Calculated properties

Task: estimate the HSE06 on r2SCAN geometries result for an O atom (bonded to 3 In; 3.63 Å from the defect) at an O vacancy (charge +2; the missing O was bonded to 3 In and 1 Ga; nearest metals In at 2.0 Å, In at 2.0 Å, Ga at 2.2 Å, In at 2.6 Å and Ga at 3.7 Å) in amorphous indium gallium oxide with an atomic In:Ga ratio of 3:1 (remark: such values missed their lab check; a learned potential made the glass; the sign means little, as η is near 1).
Answer: C_Q (e²qQ/h) of ¹⁷O -3.20 MHz

Task: estimate the r2SCAN result for an O atom (bonded to 1 In, 1 Ga and 1 Zn; 2.20 Å from the defect) at interstitial H (charge -1; as H on metal; nearest metals Zn at 1.6 Å, Zn at 1.7 Å, Ga at 2.5 Å, Zn at 2.5 Å and Ga at 3.0 Å) in amorphous In-Ga-Zn-O (In:Ga:Zn = 2:1:3) (remark: such values missed their lab check; a learned potential made the glass; usually not the lowest form at this charge).
Answer: C_Q (e²qQ/h) of ¹⁷O 6.02 MHz and quadrupolar asymmetry 0.11

Q: What does r2SCAN give for an O atom (bonded to 4 In; 3.58 Å from the defect) at interstitial H (charge -1; as a hydroxyl; nearest metals Zn at 2.4 Å, Zn at 2.4 Å, Zn at 2.5 Å, In at 2.5 Å and In at 3.1 Å) in amorphous indium zinc oxide with an atomic In:Zn ratio of 5:1 (remark: such values missed their lab check; a learned potential made the glass; metals trap two of the electrons, and in HSE06 such forms are almost never as stable as charge +1; includes a lasting rearrangement of the glass)?
A: The C_Q (e²qQ/h) of ¹⁷O is -2.44 MHz and the quadrupolar asymmetry is 0.79.

Q: What does HSE06 on r2SCAN geometries give for an O atom (bonded to 2 In and 1 Ga; 2.46 Å from the defect) at an O vacancy holding one H (charge -1; as H on metal; the missing O was bonded to 3 In; nearest metals In at 1.9 Å, In at 2.0 Å, In at 2.4 Å, In at 3.0 Å and Ga at 3.5 Å) in amorphous In-Ga-Zn oxide (In:Ga:Zn = 3:2:1) (remark: such values missed their lab check; a learned potential made the glass; metals trap two of the electrons, and in HSE06 such forms are almost never as stable as charge +1)?
A: The C_Q (e²qQ/h) of ¹⁷O is 6.20 MHz.

Task: estimate the HSE06 on r2SCAN geometries result for an O atom (bonded to 1 In and 3 Zn; 3.63 Å from the defect) at interstitial H (charge -1; as a hydroxyl; nearest metals Ga at 2.4 Å, Ga at 2.4 Å, In at 3.0 Å, In at 3.0 Å and Zn at 3.3 Å) in amorphous In-Ga-Zn-O (In:Ga:Zn = 3:1:1) (remark: such values missed their lab check; a learned potential made the glass; metals trap two of the electrons, and in HSE06 such forms are almost never as stable as charge +1; includes a lasting rearrangement of the glass).
Answer: C_Q (e²qQ/h) of ¹⁷O -1.60 MHz

Q: What does HSE06 on r2SCAN geometries give for an O atom (bonded to 2 In and 2 Zn; 2.68 Å from the defect) at an O vacancy with one H 4.2 Å away (charge -1; as H on metal; the missing O was bonded to 2 In, 1 Ga and 1 Zn; the metals nearest to the vacant site are In at 1.6 Å, In at 2.0 Å, Zn at 2.2 Å, Ga at 3.3 Å and Ga at 3.4 Å) in amorphous InGaZnO4 (remark: such values missed their lab check; a learned potential made the glass; metals trap two of the electrons, and in HSE06 such forms are almost never as stable as charge +1; the sign means little, as η is near 1)?
A: The C_Q (e²qQ/h) of ¹⁷O is -2.68 MHz.

Task: estimate the r2SCAN with semicore states result for an O atom (bonded to 3 Ga at 1.80 to 2.03 Å) in amorphous In-Ga-Zn-O (In:Ga:Zn = 1:4:1) (pristine, quenched model 6) (remark: such values missed their lab check; a learned potential made the glass).
Answer: C_Q (e²qQ/h) of ¹⁷O 4.90 MHz

Task: estimate the LAK on r2SCAN geometries result for an O atom (bonded to 1 In and 2 Ga; 3.55 Å from the defect) at an O vacancy (charge +2; the missing O was bonded to 3 Ga; nearest metals Ga at 1.9 Å, Ga at 2.1 Å, Ga at 2.4 Å, Ga at 3.3 Å and Ga at 3.3 Å) in amorphous In-Ga-Zn-O (In:Ga:Zn = 1:3:2) (remark: such values missed their lab check; a learned potential made the glass; includes a lasting rearrangement of the glass).
Answer: C_Q (e²qQ/h) of ¹⁷O 4.64 MHz

Q: What does LAK on r2SCAN geometries give for an O atom (bonded to 1 In and 3 Zn at 2.01 to 2.10 Å) in amorphous indium zinc oxide with an atomic In:Zn ratio of 1:3 (pristine, quenched model 6) (remark: such values missed their lab check; a learned potential made the glass; the sign means little, as η is near 1)?
A: The C_Q (e²qQ/h) of ¹⁷O is -2.03 MHz.

Q: What does r2SCAN give for an O atom (bonded to 4 Zn; 3.75 Å from the defect) at an O vacancy holding one H (charge -1; as H on metal; the missing O was bonded to 4 Zn; nearest metals Zn at 1.7 Å, Zn at 1.8 Å, Zn at 2.3 Å, Zn at 3.2 Å and Zn at 3.4 Å) in amorphous In-Zn oxide (In:Zn = 1:2) (remark: such values missed their lab check; a learned potential made the glass; it may ionize in a larger cell; metals trap two of the electrons, and in HSE06 such forms are almost never as stable as charge +1; includes a lasting rearrangement of the glass)?
A: The C_Q (e²qQ/h) of ¹⁷O is 2.68 MHz and the quadrupolar asymmetry is 0.80.

Q: What does r2SCAN with semicore states give for an O atom (bonded to 1 Ga and 2 Zn at 1.81 to 1.94 Å) in amorphous In-Ga-Zn oxide (In:Ga:Zn = 1:3:6) (defect-free, quenched sample 5) (remark: such values missed their lab check; a learned potential made the glass)?
A: The C_Q (e²qQ/h) of ¹⁷O is 5.42 MHz.

Q: What does r2SCAN give for an O atom (bonded to 4 Ga; to 3 Ga without the defect; 2.53 Å from the defect) at an O vacancy with one H 2.4 Å away (charge -1; as H on metal; the missing O was bonded to 3 Ga; the metals nearest to the vacant site are Ga at 1.5 Å, Ga at 1.7 Å, Ga at 2.1 Å, Ga at 3.1 Å and Zn at 3.4 Å) in amorphous gallium zinc oxide with an atomic Ga:Zn ratio of 5:1 (remark: such values missed their lab check; a learned potential made the glass; metals trap two of the electrons)?
A: The C_Q (e²qQ/h) of ¹⁷O is 1.62 MHz and the quadrupolar asymmetry is 0.85.

Q: What does r2SCAN give for an O atom (bonded to 1 In and 3 Zn; 3.42 Å from the defect) at an O vacancy (charge +2; the missing O was bonded to 4 Zn; nearest metals Zn at 1.9 Å, Zn at 2.0 Å, Zn at 2.1 Å, Zn at 2.9 Å and Zn at 3.3 Å) in amorphous In-Zn oxide (In:Zn = 1:5) (remark: such values missed their lab check; a learned potential made the glass)?
A: The C_Q (e²qQ/h) of ¹⁷O is 2.57 MHz and the quadrupolar asymmetry is 0.57.

Q: What does LAK on r2SCAN geometries give for an O atom (neighbours Ga at 1.85 Å (which has 5 O), Ga at 1.97 Å (4 O), In at 2.17 Å (5 O), In at 2.54 Å (6 O); 2.48 Å from the defect) at an O vacancy holding two H (charge 0; as two H on metals; the missing O was bonded to 2 In and 2 Ga; nearest metals Ga at 2.2 Å, Ga at 2.2 Å, In at 2.3 Å, In at 2.8 Å and In at 3.4 Å) in amorphous indium gallium oxide with an atomic In:Ga ratio of 1:1 (remark: such values missed their lab check; a learned potential made the glass; the sign means little, as η is near 1)?
A: The C_Q (e²qQ/h) of ¹⁷O is -1.72 MHz and the quadrupolar asymmetry is 0.93.

Task: estimate the r2SCAN with semicore states result for an O atom (bonded to 1 Ga and 3 Zn at 1.88 to 2.06 Å) in amorphous In-Ga-Zn-O (In:Ga:Zn = 2:1:2) (pristine, quenched model 5) (remark: such values missed their lab check; a learned potential made the glass; the sign means little, as η is near 1).
Answer: C_Q (e²qQ/h) of ¹⁷O 3.04 MHz

Q: What does r2SCAN with semicore states give for an O atom (bonded to 2 In and 1 Ga at 1.83 to 2.19 Å) in amorphous In-Ga-Zn oxide (In:Ga:Zn = 2:3:1) (defect-free, quenched sample 3) (remark: such values missed their lab check; a learned potential made the glass)?
A: The C_Q (e²qQ/h) of ¹⁷O is -2.15 MHz.